Q: What does r2SCAN give for monoclinic SnInAg5 in C2/c?
A: The net magnetic moment μ is 0.00 μ_B/atom.

Task: estimate the PBEsol result for tetragonal Al10ZnNiGe2 in I4mm.
Answer: net magnetic moment μ 0.00 μ_B/atom

Task: estimate the r2SCAN result for monoclinic Ge2As2S7 in P2_1/c.
Answer: net magnetic moment μ 0.00 μ_B/atom

Task: estimate the r2SCAN result for tetragonal Sc5SiS4 in I4/m.
Answer: net magnetic moment μ 0.00 μ_B/atom

Task: estimate the r2SCAN result for trigonal Au2CaO6 in P-31m.
Answer: net magnetic moment μ 0.00 μ_B/atom

Q: What does r²SCAN+rVV10 give for monoclinic Sn2K2O3 in C2/m?
A: The net magnetic moment μ is 0.00 μ_B/atom.

Task: estimate the r²SCAN+rVV10 result for triclinic SnNH3ICl in P1.
Answer: net magnetic moment μ 0.00 μ_B/atom

Q: What does r2SCAN give for Ca2YS3 in P-3m1?
A: The net magnetic moment μ is 0.00 μ_B/atom.

Task: estimate the r2SCAN result for tetragonal AlZnCdCuTe4 in I-4.
Answer: net magnetic moment μ 0.00 μ_B/atom

Q: What does r²SCAN+rVV10 give for monoclinic Ni2TeS3 in P2_1?
A: The net magnetic moment μ is 0.01 μ_B/atom.

Task: estimate the r²SCAN+D4 result for rhombohedral IrAsS in R3m.
Answer: net magnetic moment μ 0.00 μ_B/atom

Task: estimate the r²SCAN0 result for Y2W3O12 in P-1.
Answer: net magnetic moment μ 0.00 μ_B/atom

Q: What does r²SCAN+rVV10 give for rhombohedral TaInTl2S2 in R3m?
A: The net magnetic moment μ is 0.00 μ_B/atom.

Task: estimate the r²SCAN+rVV10 result for TlCu2S2 in I4/mmm.
Answer: net magnetic moment μ 0.00 μ_B/atom

Q: What does r2SCAN give for monoclinic BiNaO2 in C2/c?
A: The net magnetic moment μ is 0.00 μ_B/atom.

Q: What does r2SCAN give for Ca3Ta4N8 in R-3m?
A: The net magnetic moment μ is 0.00 μ_B/atom.

Q: What does r²SCAN+rVV10 give for rhombohedral AlTlO2 in R32?
A: The net magnetic moment μ is 0.00 μ_B/atom.

Q: What does optB86b-vdW give for rhombohedral Ba15O14 in R-3m?
A: The net magnetic moment μ is 0.00 μ_B/atom.

Q: What does r2SCAN give for triclinic HfPbGeO5 in P-1?
A: The net magnetic moment μ is 0.00 μ_B/atom.

Task: estimate the r²SCAN+rVV10 result for rhombohedral SnBa3S4 in R3m.
Answer: net magnetic moment μ 0.00 μ_B/atom

Q: What does r2SCAN give for Hf6CN5 in C2/m?
A: The net magnetic moment μ is 0.00 μ_B/atom.

Q: What does HSE06 give for BeTeO4 in I-4?
A: The net magnetic moment μ is 0.00 μ_B/atom.

Q: What does r2SCAN give for tetragonal IrAcCa4 in I4/m?
A: The net magnetic moment μ is 0.00 μ_B/atom.

Q: What does r2SCAN give for NbW3 in Immm?
A: The net magnetic moment μ is 0.00 μ_B/atom.